Calculated properties

As2TeS2 (C2); r2SCAN+rVV10; G-modulus: 14 GPa; elastic modulus: 33 GPa
pyrochlore Nd2Pt2O7; r2SCAN; G-modulus: 88.9 GPa; elastic modulus: 233 GPa
Ca8Zn3CoSi8O28 (P-4); r2SCAN+U; G-modulus: 38 GPa; elastic modulus: 101 GPa
SrCaMgP2 (Cmc21); r2SCAN+rVV10; G-modulus: 34 GPa; elastic modulus: 84 GPa
Sc3OsC4 (Immm); r2SCAN; G-modulus: 128 GPa; elastic modulus: 318 GPa
ZrTiZnN (Cmcm); r2SCAN; G-modulus: 107 GPa; elastic modulus: 262 GPa
K3TeCl (Pnma); r2SCAN+rVV10; G-modulus: 6 GPa; elastic modulus: 15 GPa
perovskite terbium chromite; r2SCAN; G-modulus: 105 GPa; elastic modulus: 271 GPa